First-principles data

With GFN1-xTB (tight binding), we obtain for GaAl₂As₃ (Cm) a volume of 22.4 A^3/atom.
With DFT-PBEsol, we obtain for the Sb_P defect (site 2 of 3) in Y₂RuNi₃P₄ (P-4m2) (1/16 substitution) an electronic density of states near the Fermi level (within about 0.4 eV) of 0.448 states/eV per atom.
Calculations on the Au_Ag defect (14-fold site) in Ag₄Zn₃ (P6/mmm) (dopant: Au, 25%) with DFT (r2SCAN) (remark: doubtful: the cells may differ in a second way, such as a distortion that only some of them made, so their differences needn't come from the stated change) yield an electronic density of states near the Fermi level (within about 0.4 eV) of 0.297 states/eV per atom.
Calculations on the Sb_S defect (site 4 of 4) in MgPb₆S₇ (P-1) (1/14 substitution) with r2SCAN+rVV10+SOC (remark: doubtful: it includes the strain energy of another functional's geometry) yield a substitution energy of 2.61 eV.
With PBEsol+DMFT, we obtain for the (10-10) Sc₃MnAl₃Si₂ surface (P-62m) (thickness t = 22.8 Å) (remark: not the ground state) a largest paramagnetic-state d-shell local moment at long times of 2.246 μB and a largest equal-time local magnetic moment of any d shell of 2.740 μB.
Calculations on MgAg₂SnSe₄ (I-42m) with SevenNet-l3i5 (machine-learned potential) yield a volume of 28.4 A^3/atom.
Calculations on the (11-20) La₂AgIn₃ surface (P3m1) (thickness t = 9.8 Å) with DFT (r2SCAN) yield a surface energy σ of 1.04 J/m2.
Calculations on SrLa2Ag2Al7 (C2/m) with r2SCAN+D3(BJ) yield an electronic density of states near the Fermi level (within about 0.4 eV) of 0.408 states/eV per atom.
Calculations on the Sn_Sb defect (site 4 of 6) in In₅Al₃Sb₈ (Amm2) (1/16 substitution) with hybrid DFT (HSE06) (remark: doubtful: it includes the strain energy of another functional's geometry) yield a substitution energy of 1.21 eV.
With DFT (LDA), we obtain for CaMg₅AlIn (C2/c) (remark: doubtful) an electronic density of states near the Fermi level (within about 0.4 eV) of 0.348 states/eV per atom.
With DFT (r2SCAN), we obtain for the Ti_Zr defect in Mg₃ZrCu₄ (R-3m) (1/4 substitution) an electronic density of states near the Fermi level (within about 0.4 eV) of 0.427 states/eV per atom.
With PET-OMAD-S (machine-learned potential), we obtain for Al substituting for Ga (site 1 of 3) in Y2AuZn3Ga4 (C222) (1 in 12) a substitution energy of 0.08 eV.
With optPBE-vdW, we obtain for a neutral Al vacancy (5-fold site) in Sr2ZnGa4Al3 (P-4m2) (30-atom cell) an electronic density of states near the Fermi level (within about 0.4 eV) of 0.331 states/eV per atom.
Calculations on the B_C defect (site 4 of 5) in W₂Mo₂CrC₅ (Amm2) (1/25 substitution) with DFT-PBEsol yield an electronic density of states near the Fermi level (within about 0.4 eV) of 0.264 states/eV per atom.
Calculations on the neutral Oᵢ defect in Ti₂Rh₆B (Fm-3m) (36-atom simulation cell) with DFT (r2SCAN) yield an electronic density of states near the Fermi level (within about 0.4 eV) of 0.562 states/eV per atom.
Calculations on the (101) Ta₅Cu₄Ge₄ surface (I4/m) (thickness t = 10.3 Å) with hybrid DFT (HSE06) yield a calculated electronic band gap of 0.00 eV.
Calculations on La₂Y₂BiSb (Imma) with DFT-PBEsol yield a ΔEf of -0.82 eV atom⁻¹.
With r2SCANh, we obtain for Ba₆SiGeO₂ (I-42m) a calculated electronic band gap of 0.53 eV.
With r2SCAN+rVV10, we obtain for a sheet of CoTeBr (Pmmn) (2 layers) an average nearest-neighbor distance of 2.454 angstrom, a geometric thickness (center to center of the outermost atoms) of 13.06 angstrom and a mean interlayer d-spacing of 7.528 angstrom.
With DFT (r2SCAN), we obtain for Zn substituting for Ga (site 2 of 3) in In2Ga3AlP6 (Pm) (1 in 6) an a-axis length of 6.886 angstrom, a length of lattice vector b of 3.934 angstrom, a lattice parameter c of 9.739 angstrom, a mean distance between the dopant and its 4 nearest neighbours of 2.387 angstrom and a change in cell volume per atom of -0.264 %.
Calculations on the Ti_Sc defect in BaSc₂Pt₂ (I4/mmm) (1/10 substitution) with DFT (r2SCAN) (remark: doubtful: the average over energy may be far from the value at the Fermi level itself, and can even change the other way) yield an electronic density of states near the Fermi level (within about 0.4 eV) of 0.824 states/eV per atom.
Calculations on rock-salt niobium carbide (Fm-3m) with DFT (r2SCAN) yield an electronic density of states near the Fermi level (within about 0.4 eV) of 0.345 states/eV per atom.
Calculations on a neutral H interstitial in MnV2ZrO6 (R3) (40-atom cell) with GW (G₀W₀@r2SCAN) (remark: doubtful) yield a calculated widest gap in the density of states around EF of 0.836 eV and a calculated ε(lowest unoccupied) − ε(highest occupied) of 0.836 eV.
Calculations on the (100) InTaO₃ surface (C2/m) (thickness t = 9.5 Å) with DFT-PBEsol yield an ionization energy of 5.30 eV.